Simulation summary

compound	space group	case	functional	remark	principal ²⁷Al hyperfine coupling of smallest magnitude [MHz]	aluminum-27 A-tensor principal value ranked second by magnitude [MHz]	largest-magnitude principal value of the ²⁷Al hyperfine tensor [MHz]
wurtzite aluminum nitride	-	C–Mg defect pair (C(N)–Mg(Al)), charge 0, spin 1, about Cs symmetry, nucleus: Al with 3 N at 1.85 to 1.88 Å and 1 C at 2.01 Å, 2.01 Å from the atom with the most spin, mean of 2 alike	HSE06 hybrid DFT	the ground state is unsure; the isotropic part lacks core polarization	9.10	-12.2	-12.6
α-aluminum oxide	No. 167	Mg incorporated on the Al sublattice, charge +1, spin 1, about C1 symmetry, nucleus: Al with 6 O at 1.83 to 1.99 Å, 6.6 Å from the atom with the most spin	HSE06 hybrid DFT	the isotropic part lacks core polarization	-10.8	-11.8	-12.3
monoclinic ZrO2	P21/c	Al on Zr's site next to a vacancy of O, charge 0, spin 1/2, on the O site with 3 Zr at a mean 2.09 Å, about C1 symmetry, nucleus: Al with 5 O at 1.84 to 2.02 Å, part of the defect, 4.39 Å from the atom with the most spin	HSE06 hybrid DFT	the isotropic part lacks core polarization	20.0	20.1	25.4
cubic yttria	-	Al incorporated on the Y sublattice, charge -1, spin 1/2, on the Y site with 6 O at a mean 2.28 Å, about C1 symmetry, nucleus: Al with 4 O at 1.85 to 1.89 Å, part of the defect, 3.64 Å from the atom with the most spin	HSE06 hybrid DFT	the isotropic part lacks core polarization	18.4	18.6	20.1
rutile TiO2	P42/mnm	Al on Ti's site next to F on O's site, charge -1, spin 1/2, about C1 symmetry, nucleus: Al with 5 O at 1.87 to 1.95 Å and 1 F at 1.91 Å, part of the defect, 3.48 Å from the atom with the most spin	HSE06 hybrid DFT	the isotropic part lacks core polarization	-0.23	-0.28	0.82